First-principles data

When HgAlBSnO6 (R3, no. 146) is calculated with SevenNet-l3i5 (machine-learned potential) (remark: doubtful: the cell and its end members may not have kept one structure), the mixing enthalpy with respect to R-3 HgB2SnO6 and R-3 HgAl2SnO6 is 138.9 meV atom⁻¹.